1. Ru5Ir in P-6m2, uniaxial strain ∥ [1-100]: +0.8%: MACE-MPA-0 (machine-learned potential) energy relative to the unstrained structure 1.616 meV/atom, axial stress under uniaxial loading (tensile positive) 4.605 GPa
2. hexagonal diamond (carbon), +1% (0001) biaxial strain: LCBOP (force field) energy relative to the unstrained structure 4.334 meV/atom, ⟨σ∥⟩ (tension positive) 11.96 GPa
3. LuGa2AlO6 in Cm, +3% (001) biaxial strain, out-of-plane dimension fixed: PBE energy relative to the unstrained structure 19.70 meV/atom, ⟨σ∥⟩ (tension positive) 8.481 GPa
4. Ba2SrTi3O9 in Cmmm, uniaxial strain ∥ [001]: -2.25%: MACE-MPA-0+D3(BJ) (machine-learned potential) energy relative to the unstrained structure 5.401 meV/atom, axial stress under uniaxial loading (tensile positive) -6.308 GPa
5. Ag2CO3 in P21/m, +2.4% shear strain between [100] and [010]: PBE energy relative to the unstrained structure 0.147 meV/atom, σ_shear 0.143 GPa
6. α-quartz GeO2 in P3221, +2% biaxial strain in the (10-10) plane, other dimensions held: rigid-ion Morse (force field) (remark: doubtful) energy relative to the unstrained structure 2.172 meV/atom, ⟨σ∥⟩ (tension positive) 1.833 GPa
7. Ba2CuO2Cl in R-3m, -2% (0001) biaxial strain: PBEsol energy relative to the unstrained structure 5.332 meV/atom, ⟨σ∥⟩ (tension positive) -1.676 GPa
8. cubic dirubidium sulfide, -2% (001) biaxial strain: PBE energy relative to the unstrained structure 4.715 meV/atom, ⟨σ∥⟩ (tension positive) -0.692 GPa
9. WSSe, two-dimensional (2D) nanosheet, -1% in-plane biaxial strain: PET-OMat-S+D3(BJ) (machine-learned potential) energy relative to the unstrained structure 3.016 meV/atom, mean in-plane 2D stress (positive = tensile) -1.629 N/m
10. lanthanum dititanate pyrochlore, uniaxial strain ∥ [110]: +1.5%: LDA energy relative to the unstrained structure 2.238 meV/atom, axial stress under uniaxial loading (tensile positive) 3.794 GPa
11. Fe2CoNi in P4/mmm, -1% biaxial strain in the (001) plane: MACE-MPA-0 (machine-learned potential) energy relative to the unstrained structure 0.878 meV/atom, ⟨σ∥⟩ (tension positive) -1.119 GPa
12. AgAuTe in Cmcm, -1.5% uniaxial strain along [001]: PBE energy relative to the unstrained structure 0.425 meV/atom, axial stress under uniaxial loading (tensile positive) -0.344 GPa
13. Hf3Zr2N5 in C2/m, -2% uniaxial strain along [100]: PET-MAD-S 1.6 (machine-learned potential) energy relative to the unstrained structure 3.876 meV/atom, axial stress under uniaxial loading (tensile positive) -5.219 GPa
14. CdZn2In2O6 in R3m, +0.8% (11-20) biaxial strain: PBEsol energy relative to the unstrained structure 0.803 meV/atom, ⟨σ∥⟩ (tension positive) 1.361 GPa
15. ScAlN2 in C2/m, -0.8% biaxial strain in the (010) plane: LDA energy relative to the unstrained structure 2.148 meV/atom, ⟨σ∥⟩ (tension positive) -4.547 GPa
16. BN (boron nitride) in P-6m2, +1% (0001) biaxial strain: LDA energy relative to the unstrained structure 5.918 meV/atom, ⟨σ∥⟩ (tension positive) 10.64 GPa
17. ZrTiH4 in C2/m, -3% (001) biaxial strain: WC (remark: doubtful: it includes the strain energy of another functional's geometry) energy relative to the unstrained structure 1.543 meV/atom
18. Ti3NbN4 in R-3m, +4.5% (0001) biaxial strain: GFN1-xTB (tight binding) energy relative to the unstrained structure 43.52 meV/atom, ⟨σ∥⟩ (tension positive) 16.42 GPa
19. BaCl2 (barium dichloride) in Pnma, -3.6% (001) biaxial strain, out-of-plane dimension fixed: PET-OMAD-S+D3(BJ) (machine-learned potential) energy relative to the unstrained structure 19.76 meV/atom, ⟨σ∥⟩ (tension positive) -3.561 GPa
20. Gd2EuO3 in Imm2, uniaxial strain ∥ [100]: +4.5%: MACE-MPA-0 (machine-learned potential) energy relative to the unstrained structure 9.545 meV/atom, axial stress under uniaxial loading (tensile positive) 3.397 GPa
21. Fe6SnAs in P-6m2, -3% biaxial strain in the (0001) plane, other dimensions held: PBE (remark: doubtful) energy relative to the unstrained structure 25.75 meV/atom
22. Mg3Zn3Al4N8 in C2, -1.5% uniaxial strain along [010]: r2SCAN energy relative to the unstrained structure 1.634 meV/atom, axial stress under uniaxial loading (tensile positive) -3.099 GPa
23. Cd3Se2Te in P3m1, +3% (0001) biaxial strain, out-of-plane dimension fixed: bond-order (force field) energy relative to the unstrained structure 16.48 meV/atom, ⟨σ∥⟩ (tension positive) 2.814 GPa
24. In2Al5 in R-3m, uniaxial strain ∥ [11-20]: +1.2%: PET-OMAD-S (machine-learned potential) energy relative to the unstrained structure 0.259 meV/atom, axial stress under uniaxial loading (tensile positive) 0.347 GPa